Within PBE, Na₃PS₂Se₂ [Fmm2] is found to have an energy of formation of -0.83 eV per atom.

TiGe [R3̄m] was studied in LDA, where its energy of formation equals -0.39 eV per atom.

PbAl₂TiO₆ [Imm2] was studied in MACE-MPA-0+D3(BJ) (machine-learned potential), where its energy of formation equals -2.67 eV per atom.

InBP2 [P-4m2] was studied in WC (remark: doubtful: it includes the strain energy of another functional's geometry), where its energy of formation equals 0.02 eV per atom.

MgAgP [Pnma] was studied in PBE, where its energy of formation equals -0.31 eV per atom.

NbWS₃Se [P3m1] was studied in PBE+D3(BJ), where its energy of formation equals -0.95 eV per atom.

Cr3Si-type Nb₃Pt was studied in PBEsol, where its energy of formation equals -0.42 eV per atom.

Ta₄VFe₅B₅ [Pmmn] was studied in PBE, where its energy of formation equals -0.58 eV per atom.

TiSn₃S₄Te₄ [R3m] was studied in PET-OMat-S (machine-learned potential), where its energy of formation equals -0.41 eV per atom.

Within PBEsol, ScInN₂ [R3̄m] is found to have an energy of formation of -0.94 eV per atom.

Within LDA, Rb₄Cd₂CS₂ [P4/mmm] (remark: doubtful: it includes the strain energy of another functional's geometry) is found to have an energy of formation of -0.02 eV per atom.

Within LDA, SnPb₂Ge₃ [I4̄m2] (remark: doubtful: it includes the strain energy of another functional's geometry) is found to have an energy of formation of 0.19 eV per atom.